## Fe2CrO4 (P41)
r2SCAN+U results
C11: 307 GPa
C12: 136 GPa
C13: 154 GPa
C33: 265 GPa
C44: 75.8 GPa
C66: 64.3 GPa

## Rb2KRhH6 (Fm-3m)
r2SCAN results
C11: 50.0 GPa
C12: 14.6 GPa
C44: 16.7 GPa

## Chevrel phase Mo6LuS8
r2SCAN results
C15: 6.8 GPa

## BaZnS2 (Pnma)
r2SCAN+rVV10 results
C11: 72.1 GPa
C12: 26.3 GPa
C13: 40.8 GPa
C22: 119 GPa
C23: 48.2 GPa
C33: 96.8 GPa